DFT results

At the r2SCAN level, Ca4NiO6 (space group R-3c) shows a G-modulus of 72 GPa and a tensile modulus of 181 GPa. At the r²SCAN+rVV10 level, NaSc₃Se₄ (sodium scandium selenide) (space group P6₃/mmc, No. 194) shows an enthalpy of formation of -1.8 eV per atom. At the r2SCAN level, Ta2N (space group P-31m) shows a G-modulus of 162 GPa and a tensile modulus of 413 GPa. Experimentally, Ta2N (P63/mmc) has a Young's modulus of 400 GPa (film, vacuum annealed at 600 C, on sapphire, nanoindentation). According to r²SCAN+rVV10, the (011̄1) facet of K₃V₃O₈ (potassium vanadium oxide) (space group P3̄m1, No. 164) (remark: may be polar) has a γ_surf of 0.7 J m⁻². At the r2SCAN level, PdCu₃Ga₈ intermetallic (space group Pm3̄m, No. 221) shows a G-modulus of 32 GPa and a tensile modulus of 86 GPa. According to r2SCAN, the (101) facet of VBe₄ intermetallic (space group I4/mmm, No. 139) has a γ_surf of 2.5 J m⁻². At the r²SCAN+rVV10 level, the silver interstitial in ordered Cd₀.₅Zn₀.₅Te (space group I4̄2d, No. 122) (remark: may include the filling of a band) shows a binding energy of a single interstitial Ag atom of -2.13 eV. According to r²SCAN+rVV10, interstitial B in Sc6Sb5Te (space group C2/m) has a binding energy of a single interstitial B atom of -2.53 eV, an excess volume of the cell with one added B atom over the pristine cell of 4.4 Å3 and a M_tot(host cell + one B atom) − M_tot(host cell) of 0.00 Bohr magnetons. At the r²SCAN+rVV10 level, the (001) surface of Au3SnP7 (space group P21/m) shows a depth of the conduction band minimum below the vacuum level in semilocal DFT of 4.51 eV and a semi-local DFT ionization potential (IP) of 4.61 eV. According to r2SCAN, the (310) facet of SrPt₄Si₄ (strontium platinum silicide) (space group I422, No. 97) has a γ_surf of 1.1 J m⁻². According to r2SCAN, SrZn₄Ge₃ (strontium zinc germanide) (space group P4/mmm, No. 123) has an enthalpy of formation of -0.2 eV per atom. According to r2SCAN, τ-boride B₆Ni₂₀Ti₃ has a volumetric mass density of 8.09 g/cm^3, a decomposition energy (negative if stable) of -20 meV atom⁻¹, a cohesive energy of 5.40 eV per atom and a DOS at the Fermi level of 0.72 per eV per atom. According to LDA against the same mixture relaxed again, CaSc₂O₄ (calcium scandium oxide) (space group Pnma, No. 62) (compare: mixture) has a LDA energy relative to the mixture of competing phases of -21 meV atom⁻¹. At the r2SCAN level, Sr₂CeO₄ (strontium cerium oxide) (space group Pbam, No. 55) shows a hole polaron level depth (ε_pol − E_VBM) of 0.98 eV and a self-trapped hole (STH) binding energy of 0.41 eV. At the HSEsol level, Ag₇Al₈LiMg₁₆Te₃₂ (space group I4̄2m, No. 121) shows a computed SOC-corrected band gap of 2.45 eV, a volumetric mass density of 4.50 g/cm^3 and a decomposition energy (negative if stable) of 5 meV atom⁻¹. According to r2SCAN, the (010) facet of Ti₂Pt₃ intermetallic (space group Cmcm, No. 63) has a γ_surf of 1.7 J m⁻².